Computed values

Formula  Space group  System  Method  Remark  Result
interstitial O atom in the vicinity of the a-HfO2/a-In3GaZn2O8 interface  -  charge-dependent bonding (0: 2 Hf + 1 O, -2: 3 Hf), 5.1 Å within a-HfO2 from interface 1  r²SCAN  one site in one model; shallow levels aren't counted; includes a wider rearrangement of the stack  stable charge with the Fermi level at the VBM of amorphous In3GaZn2O8 0.00 e; stable charge with the Fermi level at the CBM of amorphous In3GaZn2O8 -2 e
cubic diamond (carbon)  -  Al(C)–S(C) center, energetically preferred configuration in each charge state  r²SCAN  -  transition level above valence band (0/-1) 3.96 eV; pressure coefficient of the transition level's height above the valence band (0/-1) 6 meV/GPa; pressure coefficient of the transition level's depth below the conduction band (0/-1) -1 meV/GPa
a-SiO2 between two Ru(0001) contacts (1.1 extra O/nm²)  -  O atom (bonded to 1 Si at 1.60 Å and 1 Ti at 1.82 Å with an angle of 155°; bonded to the added Ti; 3.8 Å into the amorphous SiO2 from the electrode's outer plane) at Ti on Si's site (2.6 Å into the amorphous SiO2 from the electrode's outer plane) in a stack  r²SCAN ΔSCF  atoms' shifts narrowly missed their lab check; one small model of the interface; the oxide's binding energies are probably too high  core-level O 1s binding energy (from the Fermi level, calibrated to one measured line) 530.78 eV
amorphous Ga-Zn oxide (Ga:Zn = 1:1)  -  Ga atom (bonded to 4 O at 1.83 to 1.86 Å), defect-free, quenched sample 8  HSE06 on r²SCAN geometries  such values missed their lab check; a learned potential made the glass  quadrupole coupling C_Q of ⁷¹Ga 6.0 MHz
hydroxylated monoclinic HfO2(-111), with 2.3 terminal OH and 2.3 bridging OH per nm²  -  C atom (in C12H29N3Ta; bonded to N and 3 C) of the adsorbed product of the step O-H* + Ta(NtBu)(NEt2)3 → O-Ta(NtBu)(NEt2)2* + HNEt2, coverage 0.76 per nm²  PBEsol ΔSCF on r²SCAN+rVV10 geometries  its lab check passed, but had no case like this; the product may have lower forms  core-level C 1s binding energy (from the vacuum level of the adsorbate-free surface, calibrated to one measured line) 290.73 eV
zinc-blende AlAs  F-43m  O on As's site next to Si on Al's site, charge 0, atom: Si with 3 As at 2.44 Å, part of the defect  r²SCAN  -  Bader charge of Si (ground state) 0.64 e
(10-10)-oriented GaN with one Ga–NH2 bond per surface Ga and one N–H bond per surface N  -  etch step *Ga + *NH2 + HF(g) → *Ga-F + NH3(g) (HF turning NH2 into NH3; once the site has reacted with 1 HF), 0.99 nm² surface cell  r²SCAN+rVV10  not checked against measurements; a barrierless path may exist; a higher saddle may lie on the way; a lower path may exist; the saddle covers only a later part of the step; the saddle may be that of another motion  activation barrier (from the start of the path) 1.24 eV; transition-state energy (relative to the separated reactants) 0.48 eV; overall barrier (largest rise from any state to a later one, desorption included) 1.24 eV
indium phosphide (InP)  No. 216  interstitial H at the P core of the 60° perfect dislocation, Burgers vector 1/2⟨110⟩, line along ⟨110⟩, glide plane (111), core structure: glide set, with a 5/7 ring and a single period, one defect per 16.7 Å of line  r²SCAN  this method missed its lab check in Si; includes the potential of a charged line, which depends on the cell  binding energy to the dislocation (positive if they attract, Fermi level 0.53 eV above the valence band) 1.48 eV; binding energy to the dislocation (positive if they attract, Fermi level 0.89 eV above the valence band) 1.48 eV
amorphous oxide with a metal composition of In:Ga:Zn = 3:1:2  -  In atom (bonded to 6 O; 3.93 Å from the defect) (the lower in coupling of 2 such) at an O vacancy with one H 2.8 Å away (charge -1; as H on metal; the missing O was bonded to 2 In, 1 Ga and 1 Zn; the metals nearest to the vacant site are In at 1.5 Å, In at 2.1 Å, Zn at 2.2 Å, Ga at 2.2 Å and Ga at 3.4 Å)  LAK on r²SCAN geometries  such values missed their lab check, which had only other elements; a learned potential made the glass; metals trap two of the electrons, and in HSE06 such forms are almost never as stable as charge +1  quadrupole coupling C_Q of ¹¹⁵In 235 MHz
V_O + Cl near the interface of a-HfO2 on a-SiO2  -  in the amorphous HfO2, 0.3 Å away from interface 1  HISS  one site in one model; a lower structure may be missing; not checked against measurements  passivation reaction energy (negative if exothermic) exchanging atoms with Cl2 molecules (Fermi level at mid-gap of amorphous HfO2) -1.78 eV; passivation reaction energy (negative if exothermic) from HCl, releasing 1/2 H2 (Fermi level at mid-gap of amorphous HfO2) -0.76 eV
alpha-alumina  -  Ni(i), N↑ − N↓ equivalent to 2 μB at q = +2 and 1 μB at q = +1  r²SCAN  such values missed their lab check  emission width at 0 K (electron capture at charge +2) 0.76 eV; emission width at 0 K (hole capture at charge +1) 0.79 eV
amorphous oxide with a metal composition of In:Ga:Zn = 1:3:6  -  O atom (neighbours Zn at 1.90 Å (which has 3 O), Zn at 1.97 Å (4 O), Zn at 2.02 Å (4 O), Zn at 2.05 Å (4 O); 2.74 Å from the defect) at an O vacancy (charge +2; the missing O was bonded to 1 Ga and 3 Zn; nearest metals Zn at 2.3 Å, Zn at 2.5 Å, Zn at 2.6 Å, Ga at 2.8 Å and Zn at 3.2 Å)  r²SCAN with half a core hole  such values missed their lab check; a learned potential made the glass; includes a lasting rearrangement of the glass  shift of the onset of the O K-edge absorption (relative to the same atom without the defect) 0.13 eV; shift of the centroid of the O K-edge absorption (relative to the same atom without the defect) -0.08 eV
gallium arsenide (GaAs)  -  Si(As)–V(Ga) center, N↑ − N↓ equivalent to 1 μB at q = -1 and 0 μB at q = -2  HISS  one charge is never the lowest (negative U); such values missed their lab check  vertical emission energy if radiative (electron capture at charge -1) 0.75 eV; vertical photoionization energy (electron release from charge -2) 1.30 eV; vertical emission energy if radiative (hole capture at charge -2) 0.42 eV; vertical photoionization energy (hole release from charge -1) 0.97 eV
second transition state in the aqueous oxidation of the Si-Si bond of SiHF2-SiH3 (a cluster model of silicon) by H2O2 with HF  -  3 further explicit waters, etchant at 1 mol/L, its parts already together, multistep oxidation; at this point: 2 Si-O bonds form, Si-Si breaks and O-O breaks  B3LYP-D4/C-PCM  -  Si-Si distance (bond to the leaving group) 2.425 Å; magnitude of the imaginary frequency 446 cm-1; Si-O distance (forming bond) 2.859 Å; angle between the forming bond and the bond to the leaving group 106 degrees
the reaction Mo(NH3)Br* → MoBr* + NH3* on Mo/N-terminated β-Mo2N(001)  -  -  RPBE//rev-vdW-DF2  this method puts whole depositions too far uphill; the program warned about an electronic state  reaction energy (each species adsorbed separately) -0.12 eV
monoclinic zirconia  No. 14  Y(Zr), charge 0, spin 1/2, about C1 symmetry, nucleus: Zr with 7 O at 2.06 to 2.19 Å, 2.19 Å from the atom with the most spin  PBEsol on HSE06 geometries  a lower, rearranged state exists; the isotropic part is numerically unsure by about 3 MHz; the isotropic part lacks core polarization  isotropic ⁹¹Zr hyperfine coupling a 6.72 MHz